An O atom (bonded to 2 Ga and 1 Zn; 3.60 Å from the defect) at interstitial H (charge +1; as a hydroxyl; nearest metals Ga at 2.4 Å, Ga at 2.4 Å, Ga at 2.8 Å, Ga at 3.0 Å and Ga at 3.1 Å) in Ga-Zn-O in the amorphous phase (Ga:Zn at. ratio 5:1) was studied in r²SCAN (remark: not checked against measurements; a learned potential made the glass; without the cell's charged background, about 0.2 eV higher per unit of positive charge; with the core hole its sign may differ), where its initial-state O 1s binding-energy shift (relative to its element's mean in the defect-free film) equals -0.13 eV and its initial-state O 1s binding-energy shift (relative to the same atom without the defect) equals 0.26 eV. Within r²SCAN, an O atom (bonded to 1 In and 2 Ga; 3.52 Å from the defect) at interstitial H (charge -1; as a hydroxyl; nearest metals In at 2.6 Å, Ga at 2.6 Å, In at 2.6 Å, In at 2.6 Å and Ga at 2.9 Å) in amorphous In-Ga-Zn oxide (In:Ga:Zn = 3:2:1) (remark: not checked against measurements; a learned potential made the glass; it may ionize in a larger cell; metals trap two of the electrons, and in HSE06 such forms are almost never as stable as charge +1; without the cell's charged background, about 0.2 eV higher per unit of positive charge; with the core hole its sign may differ) is found to have an initial-state O 1s binding-energy shift (relative to its element's mean in the defect-free film) of -0.02 eV and an initial-state O 1s binding-energy shift (relative to the same atom without the defect) of -0.08 eV. Within r²SCAN, an O atom (bonded to 2 In and 2 Zn; 3.25 Å from the defect) at an O vacancy (charge 0; the missing O was bonded to 1 In, 1 Ga and 2 Zn; nearest metals Ga at 1.4 Å, Zn at 1.6 Å, Zn at 1.7 Å, In at 2.7 Å and Zn at 3.3 Å) in amorphous indium gallium zinc oxide with an atomic ratio of In:Ga:Zn = 5:1:6 (remark: not checked against measurements; a learned potential made the glass; with the core hole its sign may differ) is found to have an initial-state O 1s binding-energy shift (relative to its element's mean in the defect-free film) of -0.19 eV and an initial-state O 1s binding-energy shift (relative to the same atom without the defect) of 0.05 eV. An O atom (bonded to 4 Zn; 3.11 Å from the defect) at an O vacancy with one H 2.8 Å away (charge -1; as H on metal; the missing O was bonded to 2 Ga and 1 Zn; the metals nearest to the vacant site are Ga at 1.5 Å, Zn at 1.9 Å, Ga at 2.1 Å, Zn at 3.3 Å and Ga at 3.4 Å) in amorphous Ga-Zn oxide (Ga:Zn = 1:1) was studied in r²SCAN (remark: not checked against measurements; a learned potential made the glass; metals trap two of the electrons; without the cell's charged background, about 0.2 eV higher per unit of positive charge; with the core hole its sign may differ), where its initial-state O 1s binding-energy shift (relative to its element's mean in the defect-free film) equals -0.08 eV and its initial-state O 1s binding-energy shift (relative to the same atom without the defect) equals -0.21 eV.